DFT results

Crystal & Symmetry & System & Method & Remark & Volume change per Cd atom relative to the pure host [Å^3] \\
\hline
GaAs & F-43m & periodically ordered alloy containing 1 Cd_Ga per 8 Ga lattice sites, neutral Ga7CdAs8 cell of symmetry F-43m & r2SCAN & good to about 1 Å³ & 9.4 \\